cadmium fluoride(1 1 0) slab (P4_2/mnm, No. 136), 7.2 Å film | BEEF-vdW | ionization potential 8.60 eV [measured: CdF2 (Fm-3m): ionisation energy = 11.7 eV (photoemission threshold, Ar-sputtered and annealed surface, UPS)]
Mg6RhAg(1 0 0) slab (I4/mmm, No. 139), 6.8 Å film | HSE06 (remark: doubtful: it includes the strain energy of another functional's geometry) | surface energy 0.91 J/m²